r²SCAN predicts that perovskite O3PrRh (T = 300 K) has a κ_L,a of 7.7 W/m-K, a κ_L,b of 6.8 W/m-K and a LTC along the c-axis of 7.3 W/m-K.
r2SCAN+rVV10 gives trigonal MoS4W (P-3m1) (T = 300 K) a lattice thermal conductivity of 100 W/m-K, a κ_L (isotopically pure) of 130 W/m-K, a κ_ph with boundary scattering for 100 nm grains of 29 W/m-K, a lattice thermal diffusivity of 53 mm²/s, a ρc_v of 1.92 MJ/(m³ K) and a heat-capacity-weighted phonon–phonon linewidth in per cent of frequency of 0.16.
r²SCAN gives tetragonal Ba2HfO4 (I4/mmm) (T = 300 K) a lattice thermal conductivity of 4.5 W/m-K, a κ_L (isotopically pure) of 4.6 W/m-K, a κ_ph with boundary scattering for 100 nm grains of 3.2 W/m-K, a lattice thermal diffusivity of 2.1 mm²/s, a ρc_v of 2.13 MJ/(m³ K) and a heat-capacity-weighted phonon–phonon linewidth in per cent of frequency of 3.0.
r2SCAN+rVV10 gives monoclinic BaGaGeNSr (P21/m) (T = 300 K) a lattice thermal conductivity of 3.2 W/m-K, a κ_L (isotopically pure) of 3.2 W/m-K, a κ_ph with boundary scattering for 100 nm grains of 2.2 W/m-K, a lattice thermal diffusivity of 2.0 mm²/s, a ρc_v of 1.55 MJ/(m³ K) and a heat-capacity-weighted phonon–phonon linewidth in per cent of frequency of 2.0.